Simulation summary

Formula; Space group; Case; Theory; Nearest-neighbour distance of Be in the bulk, charge state -1 [Å]; Löwdin charge of Be in the bulk, charge state -1 [e]
Al1 As1; F-43m; Be on Al's site at the Al core of the 30° Shockley partial, Burgers vector 1/6⟨112⟩, line along ⟨110⟩, glide plane (111), core structure: glide set, with its core atoms paired along the line, one defect per 16.1 Å of line; DFT-r2SCAN; 2.31; 1.38